Formula & System & Functional & Remark & Result \\
\hline
polar orthorhombic (Pca21) ZrO2 with Pb on 9.38% of the cation sites and compensating vacancies on 4.69% of the O sites & stress-free, one quasi-random Zr29Pb3O61 cell, single domain, axis 1 the long one and 3 along the polarization as counted from fluorite & DFT-PBEsol & not checked against measurements & elastic stiffness C44 68 GPa; elastic stiffness C55 62 GPa; elastic stiffness C66 80 GPa \\
the reaction cyclo[CCCH2CH2CCCH2CH]* + O* → cyclo[CCCH2CHCCCHCH2]* + OH* on Rh(211) & - & RPBE//rev-vdW-DF2 & not checked against measurements & reaction energy E_rxn, non-interacting separate adsorbates -0.08 eV \\